Calculated properties

Sc2ZnSe4, nanosheet | HSE | electron affinity: 3.97 eV